1. MnSbTe3 (Pnma): r²SCAN+rVV10 density of electronic states at ε$_{F}$ 0.26 per eV per atom